Formula, Symmetry, System, Functional, Remark, Relaxation volume in charge state -1 with the Fermi level at the valence band maximum [Å³], "Charge-state -1 relaxation volume, Fermi level pinned to the conduction band edge [Å³]"
monoclinic HfO2, P21/c, "Nb on Hf's site next to Sc on Hf's site, in its lowest form at each charge", r2SCAN meta-GGA, not checked against measurements, 0.3, -0.5